Calculated properties

wurtzite AlN in P63mc, Be on Al's site next to Ca on Al's site, charge -1, spin 1/2, about C1 symmetry, nucleus: Al with 4 N at 1.85 to 1.92 Å, 1.92 Å from the atom with the most spin by DD-PBE0 on HSE06 geometries -> e²qQ/h of ²⁷Al 5.83 MHz, spin-up minus spin-down electron count in the atom's Voronoi cell 0.002 electrons
α-aluminium oxide in No. 167, complex formed by a C-for-Al substitution and a F-for-O substitution, charge +1, spin 1/2, about C1 symmetry, nucleus: Al with 6 O at 1.76 to 2.17 Å, 3.14 Å from the atom with the most spin by PBEsol on HSE06 geometries -> e²qQ/h of ²⁷Al 7.20 MHz, spin-up minus spin-down electron count in the atom's Voronoi cell 0.008 electrons